DFT results

With r²SCAN+SOC, we obtain for Hf2IrPd in Cmcm, #63 a near-Fermi-level density of states (DOS, window half-width ≈ 0.2 eV) of 0.599 states/eV per atom. With MACE-MPA-0+D3(BJ) (machine-learned potential), we obtain for Ca3MgO12 in C2, #5 a cell volume per atom of 12 Å³/atom. With N12-SX, we obtain for RbLiO in Pnma, #62 a calculated energy band gap of 4.0 eV. Calculations on a sheet of Ta6Mo6S11NSe12 with LDA yield a near-Fermi-level density of states (DOS, window half-width ≈ 0.4 eV) of 0.478 states/eV per atom. Calculations on La2Ir3PtSn4 in P-4m2, #115 with r2SCAN yield a near-Fermi-level density of states (DOS, window half-width ≈ 0.4 eV) of 0.613 states/eV per atom. Calculations on CV2 in P-3m1 with MN15-L yield a near-Fermi-level density of states (DOS, window half-width ≈ 0.4 eV) of 0.451 states/eV per atom. With r2SCAN, we obtain for the (010) surface plane of Pt5Cu in Cmmm, #65 (d_slab = 17.4 Å) a surface energy γ of 1.9 J/m2. Calculations on Ba9In4 in P-1, #2 with AM05 yield a near-Fermi-level density of states (DOS, window half-width ≈ 0.4 eV) of 1.106 states/eV per atom.